{"compound": "bulk GaN (P63mc) in which titanium occupies 2.78% of the gallium positions (impurity density 1.2×10²¹ cm⁻³)", "system": "periodic array of neutral dopants, at the undoped r2SCAN lattice, site symmetry m, no spin-orbit coupling", "method": "TASK on r2SCAN geometries", "remark": "not checked against measurements; another form is close in energy, and other methods may prefer it; dopant states pin the Fermi level, so the carrier count is an estimate", "magnetic moment per impurity atom [μB]": 0.94, "Ti local moment [μB]": 0.81, "local magnetic moment on the neighbors of Ti [μB]": -0.07}